Computed values

We ran r2SCAN on r2SCAN+rVV10 geometries on a surface Ru atom (bonded to O and 9 Ru, and to Zn of the adsorbate; 1.1 Å below the adsorbate-free surface's top heavy atom; one of 3 alike) beside reacted ZnMe2 (split into CH3Zn (on Ru) and CH3 (on Ru)) on O(2×2)/Ru(0001) surface with hcp-site O at 1/4 ML coverage (surface coverage 0.99 nm⁻²) (remark: other products may be lower) and found that its Bader charge of Ru (ground state) is 0.17 e and its Bader charge of Ru (with the core hole, counting its charge) is -0.13 e.
We ran r²SCAN on Ru_Nb in hexagonal NbSi₂ (P6₂22) and found that its Bader charge of Ru is -0.60 e, its magnetic moment of Ru is 0 μB, its relaxation volume is -6.1 Å³, its shortest Ru-Si distance is 2.57 Å and its shortest Ru-Nb distance is 3.26 Å.
We ran r²SCAN on Ru on Hf's site in HfC (Fm-3m) and found that its Bader charge of Ru is 0.70 e, its magnetic moment of Ru is 0 μB, its relaxation volume is -5.5 Å³ and its shortest Ru-C distance is 2.31 Å.
We ran r²SCAN on interstitial Ru in amorphous La₂Hf₂O₇ (q = +4, ensemble mean over amorphous models, lowest-energy site in each) (remark: a learned potential made the glass) and found that its Bader charge of Ru is 1.69 e and its net spin moment is 2 μB.